Simulation summary

We ran r²SCAN on WCrP (Pnma) and found that its states at Fermi level with spin-orbit coupling is 0.55 per eV per atom and its cohesive energy with spin-orbit coupling is 5.05 eV/atom. We ran r²SCAN on hexagonal Nd<sub>12</sub>Re<sub>5</sub>C<sub>15</sub> (P-62m) and found that its states at Fermi level with spin-orbit coupling is 0.21 per eV per atom. We ran HSE06 on SrCuOSe (P63mc) and found that its sizes of the largest moments within atomic spheres (Cu) is 0.57 μB, its sizes of the largest moments within atomic spheres (O) is 0.18 μB and its sizes of the largest moments within atomic spheres (Se) is 0.11 μB. We ran r²SCAN+rVV10 on triclinic C<sub>28</sub>H<sub>20</sub>N<sub>6</sub> (P-1) and found that its formation energy is 0.10 eV/atom. When orthorhombic ReF<sub>6</sub> is calculated with r²SCAN+rVV10, the mean spins with what they induce (Re) is 1 μB. We ran r²SCAN on hexagonal Mg<sub>4</sub>Pt<sub>2</sub>InGe (P-6m2) and found that its states at the Fermi level is 0.16 per eV per atom. When orthorhombic Rh<sub>5</sub>GeB<sub>2</sub> (Immm) is calculated with r²SCAN, the unscreened plasma energy of free electrons is 3.47 eV, the least unscreened plasma energy over polarisations is 2.85 eV, the lowest plasmon is 23.64 eV, the plasmonic quality −ε1/ε2 at 633 nm is 0.16, the sunlight absorbed by an opaque piece is 38 % and the daylight through a 10 nm film is 18 %. When monoclinic Y<sub>2</sub>WMnSi<sub>2</sub>C (Cm) is calculated with r²SCAN, the formation energy is -0.60 eV/atom. We ran r²SCAN+rVV10 on orthorhombic RbLaMgS<sub>3</sub> (Cmcm) and found that its calculated least direct gap is 3.42 eV. When monoclinic In<sub>16</sub>Sn<sub>12</sub>Bi (Cm) is calculated with r²SCAN, the calculated band gap with spin-orbit coupling is 0.00 eV. We ran r²SCAN+U shifted to the HSE06 gap on triclinic V<sub>4</sub>O<sub>5</sub>F<sub>7</sub> (P1) and found that its calculated onset above band gap is 0.21 eV, its onset of direct absorption at 10 per μm is 2.99 eV, its direct absorption at 589 nm is 0.00 per μm and its efficiency of an ideal solar cell 0.5 μm thick by direct absorption is 8.5 %. We ran r²SCAN on orthorhombic ScTiGe<sub>4</sub> (Amm2) and found that its colour CIELAB (L*) is 79, its colour CIELAB (a*) is -1, its colour CIELAB (b*) is 0.00 and its colour CIELAB (C*) is 1. When orthorhombic Mg<sub>2</sub>MnGaN<sub>4</sub> (Pmn2<sub>1</sub>) is calculated with r²SCAN, the field gradient Vzz (Mg) is -1.06 ×10²¹ V/m², the field gradient's asymmetry (Mg) is 0.48, the quadrupole coupling size (Mg) is 5.10 MHz, the highest NQR line (Mg) is 1.47 MHz, the field gradient Vzz (Mn) is 3.37 ×10²¹ V/m² and the field gradient's asymmetry (Mn) is 0.04. We ran r²SCAN+rVV10 on monoclinic CaAgSbTe<sub>3</sub> (P2<sub>1</sub>/m) and found that its electrons per atom (filled shells, Ag 4d) is 9.9, its band centre from the valence band top (filled shells, Ag 4d) is -4.28 eV, its electrons per atom (filled shells, Sb 5s) is 2.0, its band centre from the valence band top (filled shells, Sb 5s) is -8.79 eV, its electrons per atom (filled shells, Sb 5p) is 2.6 and its electrons per atom (filled shells, Te 5s) is 1.9. We ran r²SCAN on ScZr12Zn3 (P4/mmm) and found that its colour CIELAB (L*) is 81, its colour CIELAB (a*) is 3, its colour CIELAB (b*) is 2 and its colour CIELAB (C*) is 3. We ran r²SCAN+rVV10 on monoclinic Mn<sub>2</sub>PtS<sub>6</sub> (C2/m) and found that its nearest neighbours (Mn–S) is 2.34 Å and its nearest neighbours (Pt–S) is 2.37 Å. We ran r²SCAN+rVV10 on monoclinic Cs<sub>2</sub>GaAcI<sub>6</sub> (C2/m) and found that its electrons per atom (filled shells, Ac 5f) is 0.5, its band centre from the valence band top (filled shells, Ac 5f) is -2.23 eV, its electrons per atom (filled shells, I 5p) is 5.4 and its band centre from the valence band top (filled shells, I 5p) is -1.80 eV. We ran r²SCAN on orthorhombic HfTa<sub>2</sub>Sb (Cmcm) and found that its states at the Fermi level is 0.47 per eV per atom. When K3Mo(PO4)2 (P-3m1) is calculated with HSE06, the calculated band gap is 3.61 eV. When tetragonal LiPd<sub>6</sub>Bi (P4/mmm) is calculated with r²SCAN, the plasma frequency is 3.76 eV, the rms Fermi velocity is 3.73 ×10⁵ m/s, the resistivity times mean free path is 16.1 ×10⁻¹⁶ Ω m², the lowest plasma frequency is 3.66 eV, the highest plasma frequency is 3.95 eV and the resistivity times mean free path along best axis is 16.0 ×10⁻¹⁶ Ω m². When orthorhombic Sr<sub>3</sub>Au<sub>2</sub>Al<sub>9</sub> (Immm) is calculated with r²SCAN, the colour CIELAB (L*) is 81, the colour CIELAB (a*) is 1, the colour CIELAB (b*) is 0.00 and the colour CIELAB (C*) is 1. We ran r²SCAN+rVV10 on trigonal La<sub>6</sub>Co<sub>2</sub>Pt (P-31m) and found that its net magnetic moment is 0.00 μB/atom. We ran r²SCAN on tetragonal ZrCo<sub>2</sub>GaAl<sub>4</sub> (I4/mmm) and found that its quadrupole coupling size (Co) is 29.9 MHz, its highest NQR line (Co) is 6.41 MHz, its field gradient Vzz (Ga) is 10.1 ×10²¹ V/m², its field gradient's asymmetry (Ga) is 0.00, its quadrupole coupling size (Ga) is 41.9 MHz and its highest NQR line (Ga) is 21.0 MHz. We ran r²SCAN on cubic MgNiRuSi (F-43m) and found that its unscreened plasma energy of free electrons is 4.68 eV, its lowest plasmon is 20.36 eV, its sunlight absorbed by an opaque piece is 45 %, its daylight through a 10 nm film is 30 % and its mean interband ε2 from 800 to 2500 nm is 29. When orthorhombic YFe<sub>2</sub>CmO<sub>6</sub> (Pmc2<sub>1</sub>) is calculated with r²SCAN+U shifted to the HSE06 gap, the onset of direct absorption at 1 per μm is 3.68 eV, the calculated onset above band gap is 0.03 eV, the onset of direct absorption at 10 per μm is 3.85 eV, the direct absorption at 589 nm is 0.00 per μm and the efficiency of an ideal solar cell 0.5 μm thick by direct absorption is 0.6 %. We ran r²SCAN+rVV10 on monoclinic MnTe<sub>2</sub>S<sub>6</sub> (C2/m) and found that its formation energy is -0.19 eV/atom. When Ga2O3 (Cmc21) is calculated with r²SCAN, the nearest neighbours (Ga–O) is 1.77 Å. We ran r²SCAN+U on orthorhombic LaMnGaO<sub>5</sub> (Pbam) and found that its electrons per atom (filled shells, La 5d) is 1.1, its band centre from the valence band top (filled shells, La 5d) is -2.56 eV, its electrons per atom (filled shells, La 4f) is 0.2, its band centre from the valence band top (filled shells, La 4f) is -1.67 eV, its electrons per atom (filled shells, Mn 3d) is 4.8 and its band centre from the valence band top (filled shells, Mn 3d) is -3.81 eV. We ran r²SCAN+rVV10 on trigonal ordered MgTe<sub>0.8</sub>Se<sub>0.2</sub> (P3m1) and found that its mean Bader charge (Mg) is 1.62 e, its mean Bader charge (Te) is -1.61 e and its mean Bader charge (Se) is -1.66 e. When the 237Np nuclear gamma resonance (NGR) spectrum of monoclinic Rb<sub>2</sub>NaNpCl<sub>6</sub> (P2<sub>1</sub>/c) is calculated with r²SCAN, the isomer shift against NpAl2 (Np) is 29 mm/s. We ran r²SCAN on triclinic Ba<sub>2</sub>PbYbO<sub>6</sub> (P-1) and found that its net magnetic moment is 0.00 μB/atom. When rhombohedral Ca<sub>4</sub>MgNb<sub>3</sub>N<sub>8</sub> (R-3m) is calculated with r²SCAN, the mean Bader charge (Ca) is 1.40 e, the mean Bader charge (Mg) is 1.72 e, the mean Bader charge (Nb) is 2.33 e and the mean Bader charge (N) is -1.79 e.